Computed values

monoclinic ZrO₂ (space group P2₁/c, No. 14), C_O, charge -1, spin 1/2, on the O site with 4 Zr at a mean 2.21 Å, about C1 symmetry, nucleus: Zr with 6 O at 2.07 to 2.32 Å and 1 C at 2.19 Å, 2.19 Å from the atom with the most spin by r2SCAN on HSE06 geometries (remark: this charge is never the stable one) → quadrupole coupling eQVzz/h of ⁹¹Zr -25.7 MHz, net spin on the atom (in its Voronoi cell) 0.023 electrons